Task: estimate the LDA (VWN) result for K4Ag2SbAs (Amm2).
Answer: calculated VBM–CBM gap 1.0 eV

Q: What does PBEsol give for a neutral Ga vacancy in a sheet of InGaSe2 (48-atom cell) (remark: doubtful)?
A: The net μ_spin per cell is 0.992 μB.

Task: estimate the LDA result for VCoCu (I4mm).
Answer: net spin moment 0.0 μ_B/atom

Task: estimate the PBEsol result for a sheet of ReSSe (P-3m1) (1-layer) (remark: doubtful: it includes the strain energy of another functional's geometry).
Answer: E_form -0.2 eV atom⁻¹

Task: estimate the LDA result for a sheet of MoSe2 (P21/m) (1-layer) (remark: doubtful: it includes the strain energy of another functional's geometry).
Answer: E_form -0.6 eV atom⁻¹

Q: What does PBEsol+D3(BJ) give for the (0001) surface plane of hcp Na (d_slab = 15.5 Å)?
A: The γ_surf is 0.4 J/m².
Experimentally, Na (bcc, Im-3m) has a mean surface energy of 0.273 J/m² (polycrystal, ultrasonic measurement).

Task: estimate the PBEsol result for the (11-20) surface plane of LiCuClBr (P3m1) (d_slab = 11.6 Å).
Answer: γ_surf 0.0 J/m²

Task: estimate the PBE result for a Sb dopant on a Se site in Ge3SSeTe (Cm) (1 of 4 replaced).
Answer: energy of substitution 1.1 eV

Q: What does PBEsol give for a neutral As vacancy (next to 1 Al and 3 Ga) in InGaAlAs3 (P3m1) (24-atom cell, from the pure elements) (remark: doubtful)?
A: The E_form is 2.9 eV.

Task: estimate the PBE result for the (110) surface plane of rocksalt TiC (Fm-3m) (d_slab = 6.1 Å).
Answer: E_vac − E_F 3.7 eV
Experimentally, it has a work function of 3.7 eV ((110) face).

Task: estimate the PBE0@PBE result for the (110) surface plane of ordered Ge0.5Si0.5O2 (C2221) (d_slab = 15.0 Å).
Answer: electron affinity 3.1 eV

Q: What does PBEsol give for Sn2SiGeO8 (Imm2)?
A: The static dielectric constant is 22.

Task: estimate the LDA result for the (10-10) surface of CsICl2 (R-3m) (7.2 Å film).
Answer: ionization energy 6.1 eV

Q: What does PBE give for the (010) surface plane of YHfCoNi (Pmc21) (d_slab = 15.4 Å)?
A: The γ_surf is 1.4 J/m².

Q: What does WC give for SnGeSTe (Cm)?
A: The average electron effective mass is 0.26 m0.

Task: estimate the PBE result for a Fe dopant on a Ni site in CoNiAl2 (P4/mmm) (1 of 8 replaced).
Answer: lattice parameter a 4.046 Å, unit-cell parameter c 2.901 Å, doped-site bond distance d_avg, averaged over the 8 nearest neighbours 2.464 Å and relative change in volume per atom -0.313 %